Calculated properties

Calculations on triclinic Ag16Hg7RuSi8O32 in No. 1 with r2SCANh yield a computed VBM–CBM gap of 0.00 eV.

Calculations on hexagonal Sc4SnN3 in No. 194 with DFT (r2SCAN) yield a computed VBM–CBM gap of 0.00 eV.

With DFT (r2SCAN), we obtain for tetragonal Pd5Be4Zn in No. 123 a ρ_calc of 9.00 g/cc, a formation energy ΔE_cp relative to the most competing phases of -3 meV atom⁻¹, an energy of cohesion of 4.30 eV per atom and a total density of states (TDOS) at E_F of 0.21 per eV per atom.

With DFT (r2SCAN), we obtain for an interstitial Cl atom in rhombohedral CuGe64 in No. 166 (remark: with the framework broken) a single-atom chlorine binding energy in the host of -1.45 eV.